Formula & Functional & Remark & Effective work function [eV] \\
\hline
a-HfSiO$_4$–Cu interface & r²SCAN & a learned potential made the glass; this method failed a lab check: effective work function on HfO₂ & 4.495 \\
largely disordered La3Cu on amorphous ZrO2 with 2 O/nm² between them & r²SCAN & a learned potential made the glass; this method failed its lab check & 3.477 \\